Computed values

At the DFT (r2SCAN) level, an In atom (bonded to 6 O; 2.60 Å from the defect) at interstitial H (charge +1; as a hydroxyl; nearest metals In at 2.5 Å, In at 2.5 Å, In at 2.6 Å, In at 2.9 Å and Ga at 3.0 Å) in amorphous InGaO_x (In/Ga = 2/1) (remark: such values missed their lab check, which had only other elements; a learned potential made the glass) shows an indium-115 quadrupolar coupling C_Q of 280 MHz and a quadrupolar asymmetry of 0.64. At the LAK on r2SCAN geometries level, an In atom (bonded to 5 O; 3.72 Å from the defect) at an O vacancy (charge 0; the missing O was bonded to 1 In and 2 Ga; nearest metals Ga at 1.5 Å, In at 1.9 Å, Ga at 2.2 Å, Ga at 3.4 Å and Ga at 3.5 Å) in amorphous InGaZnO_x (In/Ga/Zn molar ratio 3/2/1) (remark: such values missed their lab check, which had only other elements; a learned potential made the glass) shows an indium-115 quadrupolar coupling C_Q of 234 MHz. According to DFT (r2SCAN), an In atom (bonded to 6 O at 2.06 to 2.30 Å) in amorphous InZnO_x (In/Zn = 5/1) (quenched, defect-free, sample ID 6) (remark: such values missed their lab check, which had only other elements; a learned potential made the glass) has an indium-115 quadrupolar coupling C_Q of -143 MHz and a quadrupolar asymmetry of 0.87. At the HSE06 on r2SCAN geometries level, an In atom (with a share of the trapped electrons; neighbours O at 2.14, 2.18 and 2.33 Å; nearest metal Zn at 2.70 Å; 1.86 Å from the defect) at an O vacancy holding one H (charge -1; as H on metal; the missing O was bonded to 1 In, 1 Ga and 1 Zn; nearest metals Zn at 1.7 Å, In at 1.9 Å, Ga at 2.3 Å, Ga at 2.6 Å and Ga at 3.1 Å) in amorphous InGaZnO4 (remark: such values missed their lab check, which had only other elements; a learned potential made the glass; it may ionize in a larger cell; metals trap two of the electrons, and in HSE06 such forms are almost never as stable as charge +1) shows an indium-115 quadrupolar coupling C_Q of -373 MHz and a quadrupolar asymmetry of 0.68. At the HSE06 on r2SCAN geometries level, an In atom (with a share of the trapped electrons; neighbours O at 2.10, 2.16, 2.24 and 2.61 Å; H at 2.42 Å; nearest metal Zn at 2.63 Å; 1.6 Å from the defect) at an O vacancy with one H 2.0 Å away (charge -1; as H on metal; the missing O was bonded to 1 In and 3 Zn; the metals nearest to the vacant site are In at 1.6 Å, Zn at 1.9 Å, Zn at 2.1 Å, Zn at 2.6 Å and Zn at 3.3 Å) in amorphous In-Zn oxide (In:Zn = 1:1) (remark: such values missed their lab check, which had only other elements; a learned potential made the glass; it may ionize in a larger cell; metals trap two of the electrons, and in HSE06 such forms are almost never as stable as charge +1) shows an indium-115 quadrupolar coupling C_Q of -352 MHz and a quadrupolar asymmetry of 0.58. At the DFT (r2SCAN) level, an In atom (bonded to 5 O at 2.07 to 2.21 Å) in amorphous In-Ga oxide (In:Ga = 3:1) (defect-free, quenched sample 5) (remark: such values missed their lab check, which had only other elements; a learned potential made the glass; the sign means little, as η is near 1) shows an indium-115 quadrupolar coupling C_Q of -232 MHz and a quadrupolar asymmetry of 0.97. At the DFT (r2SCAN) level, an In atom (bonded to 6 O; 3.65 Å from the defect) at an O vacancy (charge 0; the missing O was bonded to 2 In and 2 Zn; nearest metals Zn at 1.4 Å, In at 1.8 Å, Zn at 1.9 Å, In at 2.5 Å and In at 3.5 Å) in amorphous InGaZnO_x (In/Ga/Zn molar ratio 2/1/3) (remark: such values missed their lab check, which had only other elements; a learned potential made the glass) shows an indium-115 quadrupolar coupling C_Q of 150 MHz and a quadrupolar asymmetry of 0.46. At the DFT (r2SCAN) level, an In atom (bonded to 6 O; 3.84 Å from the defect) at interstitial H (charge +1; as a hydroxyl; nearest metals Zn at 2.3 Å, In at 2.6 Å, In at 2.7 Å, In at 2.7 Å and In at 2.8 Å) in amorphous InZnO_x (In/Zn = 2/1) (remark: such values missed their lab check, which had only other elements; a learned potential made the glass; the structure isn't a minimum in HSE06) shows an indium-115 quadrupolar coupling C_Q of -176 MHz and a quadrupolar asymmetry of 0.68.